Computed values

Crystal & Space group & Case & Theory & Workfunction [eV] & observed \\
\hline
Ba5P5I3 & C2/m & (20-1) surface, ending in 2 I over I & r2SCAN+rVV10 & 4.26 & - \\
SrMg$_{2}$Ag (010) surface & Cmcm, #63 & top layer Sr, then 2 Mg & r2SCAN & 2.54 & - \\
NiV$_{4}$S$_{8}$ (31$\bar{2}$) surface & C2/m, #12 & top layer a half layer of S, then S and V & r2SCAN & 5.45 & - \\
SrRhPt (101) surface & Imma, #74 & top layer Rh, then Sr & r2SCAN & 2.77 & - \\
CrMn2GeC & I4/mcm & (110) surface, ending in Mn over Cr2C2 & r2SCAN & 4.42 & - \\
ε1-Cu3Ge & Pmmn & (010) surface, ending in 2 Cu over CuGe & r2SCAN & 4.50 & Cu3Ge (Pmmn): work function 4.47 eV (epitaxial film on sapphire, average value, Kelvin probe force microscopy) \\
BeB$_{12}$C$_{2}$ (0001) surface & R$\bar{3}$m, #166 & top layer 3 B, then C & r2SCAN & 4.99 & - \\
CdIn$_{2}$SnAs$_{4}$ (101) surface & I$\bar{4}$2m, #121 & top layer As, then In, As and Sn & r2SCAN+rVV10 & 5.00 & - \\